First-principles data

| compound | space group | case | theory | remark | result |
|---|---|---|---|---|---|
| Heusler AlCo2Zr(1 1 0) slab | - | 10.6 Å film | HSE | - | spin polarisation near the Fermi level 40.88 %; largest single-site spin moment (m_max) 1.555 μ_B |
| Ga2Pt4FeMn | P4/mmm, tetragonal | - | r²SCAN | - | spin polarisation near the Fermi level -44.06 %; largest single-site spin moment (m_max) 4.038 μ_B |
| ZrTa2MoS8 | Pmm2 | - | r²SCAN+rVV10 | - | spin polarisation near the Fermi level 17.19 %; largest single-site spin moment (m_max) 0.337 μ_B |
| 2H-NbS2 | P6_3/mmc, hexagonal | vanadium on the niobium site, 1 in 8 | HSE06+D3(BJ) | - | spin polarisation near the Fermi level -42.68 %; largest single-site spin moment (m_max) 1.673 μ_B |
| CuNi | C2/m, monoclinic | - | GGA-PBEsol | doubtful | spin polarisation near the Fermi level -40.42 % |
| Fe2Pd8Au | C2/m | (100) surface, 13.2 Å film | HSE | doubtful | spin polarisation near the Fermi level -36.26 % |
| PtNi2 | Cmcm | (010) surface, 11.0 Å film | GGA-PBEsol | doubtful | spin polarisation near the Fermi level -63.67 % |
| Fe2Y3B2N3(1 0 0) slab | I4/mmm, tetragonal | 3.4 Å film | r²SCAN | doubtful | spin polarisation near the Fermi level -24.91 % |
| CuNi3Fe2(1 1 0) slab | P4/mmm, tetragonal | 5.3 Å film | r²SCAN | doubtful | spin polarisation near the Fermi level -75.44 % |
| RhPd3Te6 | R3 | Fe substituting for Pd (site 2 of 3), 1 in 12 | vdW-DF2 | - | spin polarisation near the Fermi level -4.77 %; net magnetic moment of the simulation cell (spin only) 1.121 μ_B; largest single-site spin moment (m_max) 1.151 μ_B |
| Co3Si | P63/mmc | Pd substituting for Si, 1 in 6 | HSE | - | spin polarisation near the Fermi level -9.79 %; largest single-site spin moment (m_max) 2.077 μ_B |
| TmS | Fm-3m | (001) surface, 5.5 Å film | GGA-PBEsol | - | spin polarisation near the Fermi level -95.33 %; largest single-site spin moment (m_max) 1.167 μ_B |